Calculated properties

Calculations on the gas-phase dissociative ionization e⁻ + Mo(iPrCp)H2 → MoH2 + iPrCp⁺ (rearranged) + 2 e⁻ with PBE0-D3(BJ)//ωB97X-D3(BJ) (remark: not checked against measurements) yield a thermochemical threshold energy at 0 K of 10.37 eV.
With rev-vdW-DF2, we obtain for the reaction Ti(CH3CH(CH3)O)3(NH3)* → Ti(CH3CH(CH3)OH)(CH3CH(CH3)O)2(NH2)* on N/Ti-terminated TiN(100) (remark: this method missed its lab check) an activation barrier from the adsorbed reactant of 0.87 eV.
With LAK on r²SCAN geometries, we obtain for a Ga atom (bonded to 4 O; 4.00 Å from the defect) at an O vacancy holding one H (charge -1; as H on metal; the missing O was bonded to 1 In and 2 Ga; nearest metals Ga at 1.9 Å, Ga at 2.0 Å, In at 2.2 Å, In at 3.1 Å and Ga at 3.2 Å) in a-InGaO (In:Ga = 1:1) (remark: such values missed their lab check; a learned potential made the glass; it may ionize in a larger cell; metals trap two of the electrons, and in HSE06 such forms are almost never as stable as charge +1) a quadrupole coupling C_Q of ⁷¹Ga of 28.7 MHz.
With scalar-relativistic MP2, we obtain for an isolated pair of neutral Hf and Au atoms (lowest electronic state found, head-on collision, by centre-of-mass energy) (remark: not checked against measurements) a distance of closest approach (at 300 eV) of 0.997 Å.
With DFT (r2SCAN), we obtain for S substituting for Sc at the Σ11 (113)[1-10] symmetric tilt grain boundary in L12 Al3Sc (most stable site, one solute atom per 1.11 nm²) a shortest S-Al distance from the solute of 2.32 Å, a shortest S-Sc distance from the solute of 2.44 Å, a Bader charge of the S solute of -1.81 e and a Voronoi volume of the S solute of 17.7 Å³.
Calculations on the Sr2TiO4 member of the Ruddlesden-Popper homologous series (at zero stress) with HSE06 on r²SCAN+rVV10 geometries (remark: not checked against measurements) yield an energy relative to 1 perovskite SrTiO3 + 1 rock-salt SrO of -207.7 meV per formula unit.
Calculations on the gas-phase reaction SiHMe3 + HF → SiHMe2F + CH4 with transition-state theory on PBE0-D3(BJ) (remark: not checked against measurements; the barrier from the reactants' complex may be much higher) yield a log10 of the rate per molecule in s⁻¹ under 100 Pa of the co-reactant (200 °C) of -12.6, a log10 of the rate per molecule in s⁻¹ under 100 Pa of the co-reactant (300 °C) of -9.9 and a log10 of the rate per molecule in s⁻¹ under 100 Pa of the co-reactant (400 °C) of -8.0.
Calculations on the •Si≡Si3 defect near the Si2N2O/Si(001) interface (1.0 Å into the Si from interface 2, total charge 0, reaction: Si• + H2 → Si-H + H) with HISS (remark: one path at one site in one model; the released atom ends up bonded, not free; an end point may not be fully relaxed; the same calculation in HSE06 missed its lab check) yield an energy of the initial state relative to the neutral dangling bond alone and H2 in the gas of 0.59 eV, an energy of the transition state relative to the neutral dangling bond alone and H2 in the gas of 1.47 eV and a reaction energy from separated reactants to separated products of 1.16 eV.
Calculations on acidic Si–O hydrolysis (cluster: SiF3-OSi(OH)F2, model for: SiO2, etchant: aq. H3O⁺) (3 extra explicit H2O, [etchant] = 1 M, associative pathway) with ωB97M-V/SMD//B3LYP-D4 (remark: this method missed its lab check; probably too high, as the hydronium must stay beside the bond) yield an electronic energy of the reactant complex relative to the separated reactants of -38.4 kJ/mol, an electronic energy of the first transition state relative to the separated reactants (Si-O forms) of -29.7 kJ/mol, an electronic energy of the intermediate relative to the separated reactants (adduct) of -44.7 kJ/mol, an electronic energy of the second transition state relative to the separated reactants (Si-O breaks and 2 H transfers) of 11.7 kJ/mol and an electronic energy of the product complex relative to the separated reactants of -22.0 kJ/mol.
Calculations on Cl migration by the interstitial mechanism in zinc-blende GaAs [F-43m] (path: the lowest for long-range travel, charge +1) with hybrid DFT (HSE06) (remark: a rival form or path lies close; the same calculation in r2SCAN missed its lab check) yield a migration volume (positive if pressure raises the barrier) of 4.1 Å³, a slope of the migration barrier with tensile biaxial strain in the (001) plane (minimum over orientations) of -57 meV/%, a slope of the migration barrier with tensile biaxial strain in the (001) plane (maximum over orientations) of 50 meV/%, a slope of the migration barrier with tensile strain under uniaxial stress along [110] (minimum over orientations) of -28 meV/% and a slope of the migration barrier with tensile strain under uniaxial stress along [110] (maximum over orientations) of 27 meV/%.
Calculations on the reaction cyclo[CH(SiH3)CHCHCHCH]* → (Cp)* + SiH3* on Sc/Si-terminated ScSi(010) (axes c < a < b) with rev-vdW-DF2 yield a Si-C distance in the transition state (breaking bond) of 2.48 Å, a magnitude of the transition state's imaginary frequency (rigid slab) of 163 cm-1, a net Bader charge on the adsorbate in the transition state of -1.23 e and a zero-point correction to the forward barrier of -0.02 eV.
Calculations on a Cl atom (bonded to Si; one of 3 alike) of gaseous trichlorosilane (SiHCl3) (isolated molecule) with RPBE ΔSCF on r²SCAN+rVV10 geometries yield a core-level Cl 2p3/2 binding energy (from the vacuum level, calibrated to one measured line) of 206.51 eV and a core-level Cl 2p3/2 binding-energy shift (relative to Cl bonded to H in gaseous HCl) of -0.88 eV.
With r²SCAN+rVV10, we obtain for polar orthorhombic (Pca21) HfO2 with Ba on 3.12% of the cation sites and compensating vacancies on 1.56% of the O sites ((001) thin film under +2% biaxial strain, one quasirandom Hf31BaO63 supercell) a volume per cation site of 34.39 Å³, a mean polar displacement of the anions from their fluorite sites of 0.264 Å and a mean in-plane stress (positive if tensile) of 8.0 GPa.
Calculations on free-standing monolayer 1H-WS2 with two neighbouring S vacancies in the upper face (2D periodic supercell with 79 atoms) with r²SCAN+rVV10 yield a highest filled level relative to the vacuum (upper face) of -5.89 eV and a lowest empty level relative to the vacuum (upper face) of -4.60 eV.
With binary-encounter-Bethe (BEB) theory on Hartree-Fock orbitals with an ωB97M-V threshold, we obtain for gaseous SiH3(OEt) (name: ethoxysilane) (remark: not checked against measurements) a peak total electron-impact ionization cross section of 10.7 Å² and an electron energy at the peak of the ionization cross section of 76 eV.
With optB88-vdW//rev-vdW-DF2, we obtain for the elementary step MoO2F2* + Zn* → MoO2F* + ZnF* on Mo(110) (remark: the same calculation in rev-vdW-DF2 missed its lab check; the saddle is only one stage's, and another may be higher; a lower path, on which other bonds change too, may exist; the barrier may be too low, as DFT didn't follow the whole path; DFT didn't follow the whole path) an activation barrier from the separately adsorbed reactants of 0.91 eV.